When intermetallic CePt$_{4}$In in F$\bar{4}$3m, No. 216 is calculated with DFT-r2SCAN, the density of states within about 0.2 eV of the Fermi energy is 0.755 states/eV per atom.
When InAlSe$_{2}$ (indium aluminum selenide) in P4/mmm, No. 123 (cell parameters taken from InSbSe$_{2}$) is calculated with DFT-r2SCAN, the density of states within about 0.2 eV of the Fermi energy is 0.493 states/eV per atom and the ⟨v$_{F}$⟩ is 7.582 10⁵ m/s.
When intermetallic Nb$_{2}$WRe$_{5}$ in Imm2, No. 44 is calculated with DFT-PBEsol, the density of states within about 0.2 eV of the Fermi energy is 0.833 states/eV per atom.
We ran rMGGAC on In$_{2}$Al$_{2}$PSb$_{3}$ in P4mm, No. 99 and found that its density of states within about 0.2 eV of the Fermi energy is 0.400 states/eV per atom.
When Co$_{5}$PdGe$_{3}$ (cobalt palladium germanide) in Amm2, No. 38 is calculated with SCAN+rVV10, the density of states within about 0.2 eV of the Fermi energy is 0.339 states/eV per atom, the degree of spin polarisation around E$_{F}$ is -28.16 % and the largest atomic spin magnetic moment is 1.348 μB.
When intermetallic PdCu$_{2}$Li$_{2}$ in R$\bar{3}$m, No. 166 is calculated with HSE03, the density of states within about 0.2 eV of the Fermi energy is 0.207 states/eV per atom.
We ran TPSS on Ni2SnSb in P-6m2 and found that its density of states within about 0.2 eV of the Fermi energy is 0.491 states/eV per atom and its ⟨v$_{F}$⟩ is 6.619 10⁵ m/s.
We ran DFT-PBEsol on intermetallic Ba$_{2}$Ag$_{4}$Sn$_{3}$Pb in P$\bar{4}$m2, No. 115 and found that its density of states within about 0.2 eV of the Fermi energy is 0.488 states/eV per atom.
We ran mBEEF on Rh$_{4}$Cu$_{2}$In$_{2}$BC in I4/mmm, No. 139 ([110], [001] shear strain component = +4.5%) and found that its density of states within about 0.2 eV of the Fermi energy is 0.298 states/eV per atom.
We ran DFT-PBEsol on LaGe$_{4}$C$_{4}$ in P$\bar{6}$m2, No. 187 and found that its density of states within about 0.2 eV of the Fermi energy is 0.381 states/eV per atom.
When intermetallic Mg$_{3}$Pt$_{3}$Zn$_{2}$ in Immm, No. 71 is calculated with DFT-r2SCAN, the density of states within about 0.2 eV of the Fermi energy is 0.236 states/eV per atom.
We ran DFT (LDA) on intermetallic Ti$_{3}$Au$_{2}$In in P4/mmm, No. 123 and found that its density of states within about 0.2 eV of the Fermi energy is 1.183 states/eV per atom.
When CrRh3 in Pm-3m (+2.4% uniaxial strain along [111]) is calculated with DFT-PBEsol, the density of states within about 0.2 eV of the Fermi energy is 0.939 states/eV per atom, the ⟨v$_{F}$⟩ is 4.809 10⁵ m/s, the degree of spin polarisation around E$_{F}$ is 38.52 %, the largest atomic spin magnetic moment is 1.737 μB, the strain-induced change in total energy is 11.52 meV atom⁻¹ and the σ$_{uniaxial}$ (tensile > 0) is 11.70 GPa.
When intermetallic BaAg$_{2}$Pd in Cmcm, No. 63 is calculated with DFT (LDA), the density of states within about 0.2 eV of the Fermi energy is 0.368 states/eV per atom.
When TiAg in Pm-3m is calculated with r2SCAN-L, the density of states within about 0.2 eV of the Fermi energy is 0.782 states/eV per atom, the ⟨v$_{F}$⟩ is 3.287 10⁵ m/s, the degree of spin polarisation around E$_{F}$ is 5.21 %, the largest atomic spin magnetic moment is 0.780 μB and the relative energy E$_{rel}$ (reference: P4/mmm structure) is -15.65 meV atom⁻¹.
We ran BEEF-vdW on rutile vanadium(IV) oxide (uniaxially strained by +1.5% along [110]) and found that its density of states within about 0.2 eV of the Fermi energy is 0.515 states/eV per atom, its degree of spin polarisation around E$_{F}$ is 98.54 % and its largest atomic spin magnetic moment is 1.083 μB.
We ran DFT-HSE06 on C54 titanium digermanide (uniaxially strained by +3% along [100]) and found that its density of states within about 0.2 eV of the Fermi energy is 0.272 states/eV per atom, its strain-induced change in total energy is 8.648 meV atom⁻¹ and its σ$_{uniaxial}$ (tensile > 0) is 5.852 GPa.
We ran HISS on intermetallic V$_{4}$Ni in Fmmm, No. 69 (external pressure of 12 GPa) and found that its density of states within about 0.2 eV of the Fermi energy is 0.771 states/eV per atom.
When IrRh2Fe3Pt2 in Fmmm is calculated with DFT-PBEsol, the density of states within about 0.2 eV of the Fermi energy is 0.849 states/eV per atom, the degree of spin polarisation around E$_{F}$ is 6.33 % and the largest atomic spin magnetic moment is 2.953 μB.
When intermetallic BaSrZn$_{2}$Sn$_{2}$ in P$\bar{3}$m1, No. 164 (-0.8% isotropic strain within the (0001) plane) is calculated with DFT-PBEsol, the density of states within about 0.2 eV of the Fermi energy is 0.269 states/eV per atom, the strain-induced change in total energy is 1.137 meV atom⁻¹ and the direction-averaged in-plane stress σ$_{ip}$ (positive for tension) is -0.652 GPa.
When Ca3YTe4 in Cmmm is calculated with DFT-r2SCAN, the density of states within about 0.2 eV of the Fermi energy is 0.294 states/eV per atom, the modulus of rigidity (Hill average) is 28.63 GPa, the Young's modulus E in the Hill approximation is 71.04 GPa, the Poisson's ratio from the Hill-averaged bulk and shear moduli is 0.241, the longitudinal wave speed c$_{L}$ in a polycrystal is 4.200 km/s and the v$_{t}$ (polycrystal) is 2.454 km/s.
We ran DFT-PBEsol on intermetallic MgLaPd$_{4}$In$_{2}$ in R$\bar{3}$m, No. 166 and found that its density of states within about 0.2 eV of the Fermi energy is 0.471 states/eV per atom.
When NiTlSe (nickel thallium selenide) in C2/m, No. 12 (cell parameters taken from PtTlSe) is calculated with DFT-PBEsol, the density of states within about 0.2 eV of the Fermi energy is 0.365 states/eV per atom.
We ran rSCAN on intermetallic MgLa$_{3}$Mn in Pm$\bar{3}$m, No. 221 and found that its density of states within about 0.2 eV of the Fermi energy is 1.218 states/eV per atom.